According to r2SCAN+rVV10, tetragonal HfO₂ (P42/nmc) whose cation sites are 6.25% La and 6.25% Y and whose O sites are 3.12% vacant for charge compensation (stress-free, one quasi-random Hf28La2Y2O62 cell) (remark: not checked against measurements; the tetragonal cell is distorted, and is tetragonal only on average) has an arithmetic mean of the Voigt and Reuss bulk moduli of 200 GPa and a Hill average of the shear modulus, μH of 75 GPa.

According to r2SCAN-D4//ωB97X-D3(BJ), the gas-phase dissociative ionization e⁻ + ZnEt(NHtBu) → Zn(NHtBu)⁺ + C2H5 + 2 e⁻ (remark: not checked against measurements) has a thermodynamic energy threshold E_thr at 0 K of 10.12 eV.

According to PBE0-D3(BJ)//ωB97X-D3(BJ), the product complex (PC) for the ligand exchange PtF₆(g) + BH₃(g) → PtHF₅(g) + BH₂F(g) (triplet) (remark: not checked against measurements; strong spin-orbit coupling is left out) has a ΔH(298 K) relative to separated reactants of -283.3 kJ/mol.

At the r2SCAN-D4/SMD//B3LYP-D4 with no outer waters level, the aqueous conversion of [Y(OH)3(H2O)4] (capped octahedral, singlet) to [Y(OH)3(H2O)3] (octahedral, singlet) (balanced by liquid water) (remark: not checked against measurements) shows a Gibbs energy change under standard-state conditions at 25 °C of -12.6 kJ/mol.

At the B2GP-PLYP-D3(BJ)//ωB97X-D3(BJ) level, gas-phase dissociative attachment (e + Ru(CO)(N₂) → CO + Ru(N₂)⁻) (remark: not checked against measurements) shows a thermodynamic energy threshold E_thr at 0 K of 1.42 eV.

At the hybrid DFT (HSE06) level, iron at an interstitial site in zinc blende Si₀.₅Ge₀.₅ (an ordered alloy, in its lowest form at each charge) (remark: not checked against measurements) shows a ΔEf (q = 0) at a hydrostatic volume change ΔV/V0 = -1.5% of 20 meV, a ΔEf (q = 0) at a hydrostatic volume change ΔV/V0 = +1.5% of -18 meV, a change in defect formation energy at -2% biaxial strain in the (001) plane, most favorable orientation, charge state 0 of 34 meV, a change in defect formation energy at +2% biaxial strain in the (001) plane, most favorable orientation, charge state 0 of -34 meV, a ΔE_form (-1% strain, uniaxial stress ∥ [110], q = 0, most stable orientation) of 7 meV and a ΔE_form (+1% strain, uniaxial stress ∥ [110], q = 0, most stable orientation) of -9 meV.

According to rev-vdW-DF2, scission of surface-bound CH₃CH₂C(C)(O)CHCC into surface-bound CH₃CH₂C(C)O and CHCC on Ru(10-15) (remark: this method missed its lab check) has an Ea from the adsorbed reactant of 0.90 eV.

According to DFT (r2SCAN), an O atom (bonded to 1 In and 2 Zn; to 1 In, 1 Ga and 2 Zn without the defect; 2.89 Å from the defect) at an O vacancy holding one H (charge +1; as H on metal; the missing O was bonded to 1 In, 2 Ga and 1 Zn; nearest metals Ga at 2.0 Å, Ga at 2.0 Å, Zn at 2.1 Å, In at 2.4 Å and Zn at 3.7 Å) in underdense amorphous InGaZnO₄ of density 5.24 g/cm³ (remark: such values missed their lab check; a learned potential made the glass; the structure isn't a minimum in HSE06) has a C_Q(¹⁷O) of 3.00 MHz and an electric-field-gradient (EFG) asymmetry η of 0.39.